First-principles data

Al$_2$O in I4$_1$/amd, no. 141, on the lattice of Sc2O by DFT-HSE06 → electronic DOS in a window of about ±0.2 eV centered on the Fermi energy 0.236 states/eV per atom